Computed values

crystal  system  functional  remark  zero-point energy contribution to the Gibbs free energy of activation at 25 °C [kJ/mol]  thermal contribution to the activation enthalpy (excluding zero-point energy) at 25 °C [kJ/mol]
aqueous cleavage of the Si-O bond of Si(OH)-O at a corner of the cube Si8O12, whose other corners bear H (a cluster model of SiO2) by HF2⁻  3 further explicit waters, etchant at 1 mol/L, associative path  ωB97M-V/SMD//B3LYP-D4  this method missed its lab check  11.9  -0.3